compound, symmetry, system, experiment, functional, result
NpI3 (neptunium triiodide), Cmcm, -, density 6.82 g/cm³ (orthorhombic), rVV10, cell parameter a 4.333 Å; lattice constant b 14.03 Å; c-axis length 10.01 Å; ρ 6.742 g/cm3; nearest-neighbor distance averaged over all atoms 3.217 Å; average layer-to-layer distance 7.016 Å
Al3In3PAs5, Pm, "Mg substituting for Al (next to 3 As and 1 P), 1 out of 6", -, r2SCAN, cell parameter a 7.226 Å; lattice constant b 4.112 Å; c-axis length 10.24 Å; average distance from the dopant site to its 4 nearest neighbors 2.576 Å; relative change in volume per atom 1.087 %